Computed values

Within r2SCAN meta-GGA, orthorhombic ScVRh2Sb2 in Pmn21, orthorhombic is found to have a conduction-band density-of-states effective mass of 2.4 m_0, an effective conduction band density of states (300 K) of 9.2e+19 per cm³, an energy distance from the lowest conduction band to the next of 0.00 eV, an effective mass of a hole (m*_h) of 1.0 m_0, an effective hole mass for density of states calculations of 2.2 m_0 and an effective density of states in the valence band at room temperature of 8e+19 per cm³. triclinic C17H15N3 in P-1, triclinic was studied in r²SCAN+rVV10, where its conduction-band density-of-states effective mass equals 4.9 m_0, its effective conduction band density of states (300 K) equals 2.7e+20 per cm³, its energy distance from the lowest conduction band to the next equals 0.09 eV, its effective mass of a hole (m*_h) equals 17 m_0, its effective hole mass for density of states calculations equals 8.7 m_0 and its effective density of states in the valence band at room temperature equals 6.5e+20 per cm³. trigonal HfSeS in P3m1, trigonal was studied in r²SCAN+rVV10, where its conduction-band density-of-states effective mass equals 2.1 m_0, its effective conduction band density of states (300 K) equals 7.5e+19 per cm³, its energy distance from the lowest conduction band to the next equals 2.60 eV, its effective mass of a hole (m*_h) equals 0.41 m_0, its effective hole mass for density of states calculations equals 1.1 m_0 and its effective density of states in the valence band at room temperature equals 2.8e+19 per cm³. Within r2SCAN meta-GGA, trigonal HoY2N3 in P-3m1, trigonal is found to have a conduction-band density-of-states effective mass of 0.62 m_0, an effective conduction band density of states (300 K) of 1.2e+19 per cm³, an energy distance from the lowest conduction band to the next of 3.34 eV, an effective mass of a hole (m*_h) of 0.50 m_0, an effective hole mass for density of states calculations of 1.2 m_0 and an effective density of states in the valence band at room temperature of 3.5e+19 per cm³. C11H10N2O2S2 in P-1 was studied in r²SCAN+rVV10, where its conduction-band density-of-states effective mass equals 3.9 m_0, its effective conduction band density of states (300 K) equals 1.9e+20 per cm³, its energy distance from the lowest conduction band to the next equals 0.32 eV, its effective mass of a hole (m*_h) equals 8.1 m_0, its effective hole mass for density of states calculations equals 9.1 m_0 and its effective density of states in the valence band at room temperature equals 6.9e+20 per cm³. Within r2SCAN meta-GGA, monoclinic Ga4SnO8 in C2/m, monoclinic is found to have a conduction-band density-of-states effective mass of 0.28 m_0, an effective conduction band density of states (300 K) of 3.7e+18 per cm³, an energy distance from the lowest conduction band to the next of 2.87 eV, an effective mass of a hole (m*_h) of 4.6 m_0, an effective hole mass for density of states calculations of 7.2 m_0 and an effective density of states in the valence band at room temperature of 4.9e+20 per cm³. orthorhombic Mg2InSbN4 in Pmn21, orthorhombic was studied in r2SCAN meta-GGA, where its conduction-band density-of-states effective mass equals 0.17 m_0, its effective conduction band density of states (300 K) equals 1.8e+18 per cm³, its energy distance from the lowest conduction band to the next equals 2.15 eV, its effective mass of a hole (m*_h) equals 1.5 m_0, its effective hole mass for density of states calculations equals 2.1 m_0 and its effective density of states in the valence band at room temperature equals 7.7e+19 per cm³. Within r2SCAN meta-GGA, rhombohedral RbSc(SeO3)(SeO4) in R-3m, rhombohedral is found to have a conduction-band density-of-states effective mass of 2.6 m_0, an effective conduction band density of states (300 K) of 1e+20 per cm³, an energy distance from the lowest conduction band to the next of 0.08 eV, an effective mass of a hole (m*_h) of 10 m_0, an effective hole mass for density of states calculations of 15 m_0 and an effective density of states in the valence band at room temperature of 1.5e+21 per cm³. Within r2SCAN meta-GGA, monoclinic Hg2SnF8 in C2/m, monoclinic is found to have a conduction-band density-of-states effective mass of 0.43 m_0, an effective conduction band density of states (300 K) of 7e+18 per cm³, an energy distance from the lowest conduction band to the next of 2.93 eV, an effective mass of a hole (m*_h) of 3.2 m_0, an effective hole mass for density of states calculations of 17 m_0 and an effective density of states in the valence band at room temperature of 1.8e+21 per cm³. Within r2SCAN meta-GGA, trigonal SrIr2As2 in P3221, trigonal is found to have a conduction-band density-of-states effective mass of 2.0 m_0, an effective conduction band density of states (300 K) of 7.3e+19 per cm³, an energy distance from the lowest conduction band to the next of 0.16 eV, an effective mass of a hole (m*_h) of 0.58 m_0, an effective hole mass for density of states calculations of 1.9 m_0 and an effective density of states in the valence band at room temperature of 6.7e+19 per cm³. Within r²SCAN+U, K3UNb2O9 in P-3m1 is found to have a conduction-band density-of-states effective mass of 2.1 m_0, an effective conduction band density of states (300 K) of 7.9e+19 per cm³, an energy offset of the next same-spin conduction band of 0.00 eV, an energy of the opposite-spin conduction band minimum above the CBM of 0.04 eV, an effective hole mass for density of states calculations of 27 m_0 and an effective density of states in the valence band at room temperature of 3.5e+21 per cm³. Within r²SCAN+rVV10, monoclinic KGa3Br8 in C2/m, monoclinic is found to have a conduction-band density-of-states effective mass of 2.7 m_0, an effective conduction band density of states (300 K) of 1.1e+20 per cm³, an energy distance from the lowest conduction band to the next of 0.13 eV, an effective mass of a hole (m*_h) of 3.9 m_0, an effective hole mass for density of states calculations of 8.9 m_0 and an effective density of states in the valence band at room temperature of 6.6e+20 per cm³. Within r²SCAN+rVV10, Sr2MnAs2 in Ibam is found to have a conduction-band density-of-states effective mass of 0.58 m_0, an effective conduction band density of states (300 K) of 1.1e+19 per cm³, an energy offset of the next same-spin conduction band of 0.08 eV, an effective mass of a hole (m*_h) of 1.5 m_0, an effective hole mass for density of states calculations of 3.0 m_0 and an effective density of states in the valence band at room temperature of 1.3e+20 per cm³. orthorhombic CsKCuSb in Cmcm, orthorhombic was studied in r²SCAN+rVV10, where its conduction-band density-of-states effective mass equals 0.60 m_0, its effective conduction band density of states (300 K) equals 1.2e+19 per cm³, its energy distance from the lowest conduction band to the next equals 0.63 eV, its effective mass of a hole (m*_h) equals 0.80 m_0, its effective hole mass for density of states calculations equals 0.77 m_0 and its effective density of states in the valence band at room temperature equals 1.7e+19 per cm³. Within r2SCAN meta-GGA, rhombohedral LiNO3 in R-3c, rhombohedral is found to have a conduction-band density-of-states effective mass of 6.8 m_0, an effective conduction band density of states (300 K) of 4.4e+20 per cm³, an energy distance from the lowest conduction band to the next of 0.00 eV, an effective mass of a hole (m*_h) of 4.2 m_0, an effective hole mass for density of states calculations of 24 m_0 and an effective density of states in the valence band at room temperature of 2.9e+21 per cm³. Within r²SCAN+rVV10, TlSn2Br5 in I4/mcm is found to have a conduction-band density-of-states effective mass of 1.2 m_0, an effective conduction band density of states (300 K) of 3.4e+19 per cm³, an energy distance from the lowest conduction band to the next of 0.45 eV, an effective mass of a hole (m*_h) of 1.6 m_0, an effective hole mass for density of states calculations of 5.4 m_0 and an effective density of states in the valence band at room temperature of 3.2e+20 per cm³. C14H8Li2O4 in P21/c was studied in r²SCAN+rVV10, where its conduction-band density-of-states effective mass equals 6.6 m_0, its effective conduction band density of states (300 K) equals 4.2e+20 per cm³, its energy distance from the lowest conduction band to the next equals 0.00 eV, its effective mass of a hole (m*_h) equals 9.6 m_0, its effective hole mass for density of states calculations equals 7.8 m_0 and its effective density of states in the valence band at room temperature equals 5.4e+20 per cm³. YInTeO6 in P-31c was studied in r2SCAN meta-GGA, where its conduction-band density-of-states effective mass equals 0.42 m_0, its effective conduction band density of states (300 K) equals 6.8e+18 per cm³, its energy distance from the lowest conduction band to the next equals 1.15 eV, its effective mass of a hole (m*_h) equals 7.6 m_0, its effective hole mass for density of states calculations equals 14 m_0 and its effective density of states in the valence band at room temperature equals 1.3e+21 per cm³. Within r2SCAN meta-GGA, K2SrTa2O7 in I4/mmm is found to have a conduction-band density-of-states effective mass of 1.1 m_0, an effective conduction band density of states (300 K) of 3.1e+19 per cm³, an energy distance from the lowest conduction band to the next of 0.10 eV, an effective mass of a hole (m*_h) of 3.9 m_0, an effective hole mass for density of states calculations of 6.7 m_0 and an effective density of states in the valence band at room temperature of 4.3e+20 per cm³. CsRbGa2Cl8 in R-3 was studied in r²SCAN+rVV10, where its conduction-band density-of-states effective mass equals 0.59 m_0, its effective conduction band density of states (300 K) equals 1.1e+19 per cm³, its energy distance from the lowest conduction band to the next equals 0.55 eV, its effective mass of a hole (m*_h) equals 9.6 m_0, its effective hole mass for density of states calculations equals 14 m_0 and its effective density of states in the valence band at room temperature equals 1.3e+21 per cm³. tetragonal Tl5Te2Br in I4/mcm, tetragonal was studied in r²SCAN+rVV10, where its conduction-band density-of-states effective mass equals 0.25 m_0, its effective conduction band density of states (300 K) equals 3.1e+18 per cm³, its energy distance from the lowest conduction band to the next equals 0.64 eV, its effective mass of a hole (m*_h) equals 0.24 m_0, its effective hole mass for density of states calculations equals 0.23 m_0 and its effective density of states in the valence band at room temperature equals 2.7e+18 per cm³. orthorhombic K2YNb5O15 in Cmmm, orthorhombic was studied in r2SCAN meta-GGA, where its conduction-band density-of-states effective mass equals 1.3 m_0, its effective conduction band density of states (300 K) equals 3.6e+19 per cm³, its energy distance from the lowest conduction band to the next equals 0.33 eV, its effective mass of a hole (m*_h) equals 2.6 m_0, its effective hole mass for density of states calculations equals 5.5 m_0 and its effective density of states in the valence band at room temperature equals 3.3e+20 per cm³. Within r²SCAN+rVV10, triclinic C8H6F3NO in P-1, triclinic is found to have a conduction-band density-of-states effective mass of 2.5 m_0, an effective conduction band density of states (300 K) of 1e+20 per cm³, an energy distance from the lowest conduction band to the next of 0.01 eV, an effective mass of a hole (m*_h) of 2.9 m_0, an effective hole mass for density of states calculations of 8.1 m_0 and an effective density of states in the valence band at room temperature of 5.8e+20 per cm³. CsScCl4 in Pbcn was studied in r²SCAN+rVV10, where its conduction-band density-of-states effective mass equals 16 m_0, its effective conduction band density of states (300 K) equals 1.6e+21 per cm³, its energy distance from the lowest conduction band to the next equals 0.00 eV, its effective mass of a hole (m*_h) equals 5.9 m_0, its effective hole mass for density of states calculations equals 6.5 m_0 and its effective density of states in the valence band at room temperature equals 4.1e+20 per cm³.